## Rh lattice-matched in-plane to an Cu(110) substrate, 2 monolayers
r2SCAN+rVV10 results
WF: 5.09 eV
shortest adlayer–Cu(substrate) interatomic distance, first adlayer: 2.61 Å
Bader charge q per atom, first atomic layer: -0.12 e
magnitude of the Hirshfeld spin population N↑ − N↓ per atom in the top layer: 0.47 Bohr magnetons
d-band centre of the outermost atomic layer, referenced to the Fermi energy: -1.98 eV

## β-Si₃N₄(0001) with respective NH₂ and NH surface densities of 6.0 and 6.0 nm⁻², reaction N-SiH(NMe2)2* + NH2 → N-Si(NMe2)2* + NH3 (hydrogen abstraction by a radical; following N-H* + SiH(NMe2)3 → N-SiH(NMe2)2* + HNMe2; the grafted Si is bonded to one NH of the surface), 1.50 nm² cell
r2SCAN+rVV10 results
remark: no other adsorption site was searched
zero-point vibrational energy (ZPVE) correction to the adsorption energy prior to reaction: 0.05 eV

## Si₀.₅Ge₀.₅(100)-(2×1), with one F on each dimer atom, etch step (*Ge)SiF3 + *Ge-F → *Ge + *Ge + SiF4(g) (SiF4 leaving, with a neighbour's F; once the site has reacted with 2 F2), at a site where one Si atom starts bonded to F at 1.56, F at 1.59, F at 1.59, Ge at 2.36 Å, 1.22 nm² cell
r2SCAN+rVV10 results
remark: one random arrangement of the alloy
ΔZPE of the barrier: -0.01 eV
ZPE correction to ΔEr to the separated products: -0.02 eV

## aqueous reaction H2SO4 + Si(OH)3(OSiF(OH)2) → SiF(OH)2(OS(O)2(OH)) + Si(OH)4, undissociated molecules at 1 mol/L in pure water, no explicit solvent
PBE0-D3(BJ)/SMD//B3LYP-D4 results
remark: checked against only a few measurements
change in Gibbs energy on reaction at 25 °C: 27.9 kJ/mol